| compound | symmetry | case | theory | nearest-neighbor distance of Al in the bulk [Å] | Löwdin atomic charge on Al (bulk) [e] |
|---|---|---|---|---|---|
| Zr | P63/mmc | Al on Zr's site at the prismatic ⟨a⟩ edge dislocation, Burgers vector 1/3⟨11-20⟩, line along [0001], glide plane (1-100), one defect per 10.2 Å of line | DFT-PBEsol | 3.08 | -0.56 |